First-principles data

## monoclinic In5Al3N4P4 (Cm)
DFT-PBE results
remark: doubtful: it includes the strain energy of another functional's geometry
mixing energy relative to Al2NP and In2NP in the R3m structure: -4.873 meV per atom